First-principles data

According to B2GP-PLYP-D3(BJ)//ωB97X-D3(BJ), gas-phase negative ion formation via e⁻ + InHI → InH⁻ + I (remark: not checked against measurements) has a minimum energy thermochemically required for the reaction at 0 K of 1.41 eV. At the r2SCAN+rVV10 level, Si at the coincidence interface of Ir(111) with two sheets of graphene (one solute atom per 0.83 nm², matched at 13:16 surface cells, rotated by 13.9°, graphene strained by -0.5% and -0.5%) (remark: not checked against measurements; an idealized interface, with no sites tried inside the graphene) shows a solute free-surface segregation energy, Ir fracture surface vs bulk Ir substitutional site (negative if favourable) of -1.02 eV.